low-density amorphous SiO2, reaction Si-O + H2 → Si-H + H-O of one molecule with one Si-O bond, at one typical 1.61 Å bond of the attacked SiO4 unit, leaving O shared by 2 Si with a bond angle of 125°, product-state values | r2SCAN+rVV10 (remark: the glass is a bond-switching model) | distance of the departing oxygen atom from the attacked silicon atom 3.09 Å | Si(attacked)–H(attacking, from the molecule) distance 1.46 Å | distance of the transferred hydrogen from the incoming molecule's attacking hydrogen 4.17 Å | O(leaving)–H(transferred) distance 0.96 Å
amorphous Zn2SiO4 network, reaction Si-O + CH3OH → Si-OCH3 + H-O of one molecule with one Si-O bond, a single Si–O bond of 1.58 Å picked for a low-lying TS, where the attacked Si has 4 O neighbours and the leaving O has 1 Si and 1 Zn, inclined at 136° to the bond, at the TS | r2SCAN+rVV10 (remark: a learned potential made the glass; other bonds change too; the attacked bond doesn't fully break; a higher saddle may lie on the way) | distance of the departing oxygen atom from the attacked silicon atom 1.72 Å | internuclear distance r between the attacked silicon and the oxygen of the attacking molecule 2.31 Å | distance between the O of the molecule and the transferred H 1.74 Å | O(leaving)–H(transferred) distance 0.99 Å
amorphous Si36O75H6 cell representing SiO2 with one OH per six silicon atoms, reaction Si-O + HBr → Si-Br + H-O of one molecule with one Si-O bond, at one typical 1.61 Å bond of the attacked SiO4 unit, leaving O shared by 2 Si with a bond angle of 156°, product-state values | r2SCAN+rVV10 (remark: the glass is a bond-switching model) | distance of the departing oxygen atom from the attacked silicon atom 2.72 Å | internuclear distance r between the attacked silicon and the bromine of the attacking molecule 2.21 Å | distance between the Br of the molecule and the transferred H 3.78 Å | O(leaving)–H(transferred) distance 0.97 Å
amorphous HfSiO4 network, reaction Si-O + CH3OH → Si-OCH3 + H-O of one molecule with one Si-O bond, a single Si–O bond of 1.6 Å picked for a low-lying TS, where the attacked Si has 4 O neighbours and the leaving O has 1 Si and 1 Hf, inclined at 151° to the bond, in the reacted structure | r2SCAN+rVV10 (remark: a learned potential made the glass; other bonds change too; the attacked bond doesn't fully break) | distance of the departing oxygen atom from the attacked silicon atom 1.75 Å | internuclear distance r between the attacked silicon and the oxygen of the attacking molecule 1.76 Å | distance between the O of the molecule and the transferred H 2.30 Å | O(leaving)–H(transferred) distance 0.98 Å
organosilicate glass (SiCOH) with one methyl group to each Si (modelled as Si22C22O33H66), reaction Si-O + CH3OH → Si-OCH3 + H-O of one molecule with one Si-O bond, at one 1.64 Å bond picked for a low transition state, with the attacked Si bonded to 3 O and 1 C, and the leaving O to 2 Si at an angle of 127° to the bond, with the molecule beside it, before it reacts | r2SCAN+rVV10 (remark: the glass is a bond-switching model) | distance of the departing oxygen atom from the attacked silicon atom 1.66 Å | internuclear distance r between the attacked silicon and the oxygen of the attacking molecule 3.68 Å | distance between the O of the molecule and the transferred H 0.97 Å | O(leaving)–H(transferred) distance 1.94 Å
glassy phosphosilicate network of composition Si32P4O74 with 0.125 P atoms per Si, reaction Si-O + H2S → Si-SH + H-O of one molecule with one Si-O bond, at one typical 1.62 Å bond of the attacked SiO4 unit, leaving O shared by 2 Si with a bond angle of 148°, molecule adjacent prior to reaction | r2SCAN+rVV10 (remark: the glass is a bond-switching model) | distance of the departing oxygen atom from the attacked silicon atom 1.63 Å | internuclear distance r between the attacked silicon and the sulfur of the attacking molecule 3.56 Å | distance between the S of the molecule and the transferred H 1.34 Å | O(leaving)–H(transferred) distance 2.45 Å
B- and P-doped silica glass with B:P:Si = 3:2:14 (simulated as Si28B6P4O75), reaction Si-O + HCl → Si-Cl + H-O of one molecule with one Si-O bond, at the TS for cleavage of one typical Si–O bond (length 1.6 Å, Si–O–Si angle 138°, Si center bound to 4 O, departing O to 2 Si) | r2SCAN+rVV10 (remark: the glass is a bond-switching model; the attacked bond doesn't fully break) | distance of the departing oxygen atom from the attacked silicon atom 1.73 Å | internuclear distance r between the attacked silicon and the chlorine of the attacking molecule 2.56 Å | distance between the Cl of the molecule and the transferred H 1.78 Å | O(leaving)–H(transferred) distance 1.06 Å
porous organosilicate glass (SiCOH) with two methyl groups to three Si (modelled as Si27C18O45H54), reaction Si-O + CH3OH → Si-OCH3 + H-O of one molecule with one Si-O bond, at one 1.64 Å bond picked for a low transition state, with the attacked Si bonded to 3 O and 1 C, and the leaving O to 2 Si at an angle of 128° to the bond, in the product | r2SCAN+rVV10 (remark: the glass is a bond-switching model) | distance of the departing oxygen atom from the attacked silicon atom 3.33 Å | internuclear distance r between the attacked silicon and the oxygen of the attacking molecule 1.65 Å | distance between the O of the molecule and the transferred H 1.68 Å | O(leaving)–H(transferred) distance 0.98 Å